| formula | space group | case | theory | remark | result | experimental value |
|---|---|---|---|---|---|---|
| Hf2Pt2InSb | I-42d | - | r²SCAN | - | hole eff. mass (directional harmonic avg.) 0.394 m₀ | - |
| γ-BrH₄N | No. 129 | ultrathin sheet, thickness 1 layer | mBEEF | - | hole eff. mass (directional harmonic avg.) 6.652 m₀ | - |
| AtBaNaO₆Sr | No. 216 | - | mTASK | doubtful | hole eff. mass (directional harmonic avg.) 1.636 m₀ | - |
| Sr4SnPbS6 | C2 | - | BLYP | - | hole eff. mass (directional harmonic avg.) 1.254 m₀ | - |
| Cd₂SSe₅Te₂Zn₆ | No. 8 | - | GGA-PBEsol | - | hole eff. mass (directional harmonic avg.) 0.203 m₀; formation energy referenced to the Imm2 phases of CdZn₃Se₃Te and CdZn₃S₃Te 1.442 meV/atom | - |
| CsZnTlF4 | Fmm2 | - | r²SCAN | - | hole eff. mass (directional harmonic avg.) 1.715 m₀ | - |
| ordered Hg₀.₅Zn₀.₅S | No. 122 | - | GGA-PBEsol | - | hole eff. mass (directional harmonic avg.) 0.212 m₀; Hill-averaged shear modulus G_H 24.03 GPa; polycrystalline Young's modulus (Hill) 64.61 GPa; elastic tensor component C11 88.96 GPa; elastic tensor component C12 60.73 GPa; elastic tensor component C13 59.53 GPa | - |
| GePb₆Se₈Sn | No. 8 | - | r2SCAN+rVV10 | - | hole eff. mass (directional harmonic avg.) 0.516 m₀; Hill-averaged shear modulus G_H 12.50 GPa; polycrystalline Young's modulus (Hill) 32.05 GPa; formation energy referenced to the C2/m phases of Pb₃GeSe₄ and SnPb₃Se₄ 0.350 meV/atom; Hill-averaged Poisson ratio 0.282 | - |
| ZnCd3SSe2Te | Amm2 | - | TASK | - | hole eff. mass (directional harmonic avg.) 0.342 m₀ | - |
| O₄PtSn | No. 12 | - | OFR2 | - | hole eff. mass (directional harmonic avg.) 2.404 m₀ | - |
| indium(II) telluride | No. 166 | - | r2SCAN+D3(BJ) | - | hole eff. mass (directional harmonic avg.) 0.180 m₀ | InTe (tetragonal, I4/mcm): hole mass = 0.26 m_e |
| Ga2SeSTe | Cc | - | r²SCAN | doubtful | hole eff. mass (directional harmonic avg.) 0.541 m₀ | - |
| BiFS | No. 62 | ultrathin sheet, 3L | r2SCAN+D3(BJ) | - | hole eff. mass (directional harmonic avg.) 5.494 m₀ | - |
| MoN₃Y | No. 26 | - | GGA-PBEsol | - | hole eff. mass (directional harmonic avg.) 1.052 m₀; Hill-averaged shear modulus G_H 72.90 GPa; polycrystalline Young's modulus (Hill) 188.6 GPa; Hill-averaged Poisson ratio 0.294; longitudinal wave velocity of the polycrystalline aggregate 6.474 km s⁻¹ | - |
| Mg₂Pb₂Se₃Te | No. 1 | - | r2SCAN+SOC | - | hole eff. mass (directional harmonic avg.) 0.310 m₀ | - |
| ClHgTe | No. 2 | ultrathin sheet, 4L | LDA | - | hole eff. mass (directional harmonic avg.) 0.249 m₀ | - |